DFT results

the reaction MoCp(CO)2(NO)(g) + 4 HCOOH(g) → Mo(s) + 11 CO(g) + 13/2 H2(g) + 1/2 N2(g) was studied in rev-vdW-DF2 (remark: this method missed its lab check, putting depositions too far uphill), where its electronic energy change of the reaction, ΔE equals 11.47 eV, its Gibbs reaction energy at 200 °C, all gases at 1 bar each equals 0.87 eV, its Gibbs reaction energy at 300 °C, all gases at 1 bar each equals -0.94 eV and its Gibbs reaction energy at 400 °C, all gases at 1 bar each equals -2.76 eV.
the reaction Ru(cymene)(chd)(g) + 16 (CH3)2NNH2(g) → Ru(s) + 16 CH3NCH2(g) + 16 HCN(g) + 27 H2(g) (chd: 1,3-cyclohexadiene, cymene: p-cymene) was studied in optB88-vdW//rev-vdW-DF2 (remark: this method missed its lab check, putting depositions too far uphill), where its electronic energy change of the reaction, ΔE equals 28.46 eV, its Gibbs reaction energy at 200 °C, all gases at 1 bar each equals -8.76 eV, its Gibbs reaction energy at 300 °C, all gases at 1 bar each equals -14.87 eV and its Gibbs reaction energy at 400 °C, all gases at 1 bar each equals -21.07 eV.